First-principles data

DFT-HSE06 run on ScAgZnAl (space group F-43m), +1% (001) biaxial strain (remark: doubtful: the average over energy may be far from the value at the Fermi level itself, and can even change the other way) finished: density of states within about 0.2 eV of the Fermi level = 0.269 states/eV per atom
DFT-HSE06 run on ScAg2Al3 (space group P6/mmm), fixed ScCu2Al3 cell finished: density of states within about 0.2 eV of the Fermi level = 0.223 states/eV per atom
rev-vdW-DF2 run on Ru4RhAg (space group P-6m2) finished: density of states within about 0.2 eV of the Fermi level = 1.032 states/eV per atom
DFT-PBEsol run on ordered Sn0.3Si0.7 (space group I-4m2) finished: density of states within about 0.2 eV of the Fermi level = 0.146 states/eV per atom
GFN1-xTB (tight binding) run on 1T-niobium(IV) selenide, applied [11-20]–[0001] shear of +5.4% finished: density of states within about 0.2 eV of the Fermi level = 1.206 states/eV per atom, mean Fermi velocity = 2.022 10⁵ m/s, energy relative to the unstrained cell = 6.389 meV/atom, shear stress = 2.144 GPa
DFT-r2SCAN run on SrGaB2O6 (space group R-3), -0.5% (0001) biaxial strain finished: density of states within about 0.2 eV of the Fermi level = 0.701 states/eV per atom, energy relative to the unstrained cell = 0.280 meV/atom, mean in-plane stress, positive in tension = -1.014 GPa
MS0 run on Ga2Al (space group C2/m) finished: density of states within about 0.2 eV of the Fermi level = 0.374 states/eV per atom, mean Fermi velocity = 12.84 10⁵ m/s
DFT-HSE06 run on Fe2Co (space group I4/mmm), under 12 GPa finished: density of states within about 0.2 eV of the Fermi level = 0.245 states/eV per atom, spin polarisation near the Fermi level = -8.96 %, largest spin moment on one atom = 3.110 μB